Within r2SCAN+D3(BJ), a neutral Se vacancy defect (site 1 of 5) in Hf<sub>3</sub>SSe<sub>5</sub> (space group Cm) (supercell size: 27 atoms) is found to have a calculated width of the largest electronic gap close to E<sub>F</sub> of 1.356 eV and a calculated E<sub>gap</sub> (HOMO-LUMO) of 0.000 eV. Within LDA, a neutral Ga-on-Al antisite (site 1 of 5) in GaAl5PAs5 (space group Pm) (24-atom cell, from the pure elements) (remark: doubtful: it includes the strain energy of another functional's geometry) is found to have a ΔE<sub>f</sub> of 0.38 eV. ordered Si<sub>0.125</sub>Ge<sub>0.875</sub> (space group P-43m) was studied in PBEsol, where its polycrystalline transverse sound velocity equals 3.156 km/s and its θ<sub>D</sub> from elastic constants equals 367.9 K. the AgCuSnSe<sub>3</sub>(010) surface (space group Cm) (8.3 Å thick) was studied in PBEsol, where its electron affinity equals 5.08 eV.